Compound	Symmetry	Functional	Energy relative to the composition-weighted average of Cs2TaCl4I2 and Cs2TaBr4I2 in their I4/mmm forms [meV per atom]
TaCs2Br3ClI2	Fmm2	r2SCAN+SOC	0.637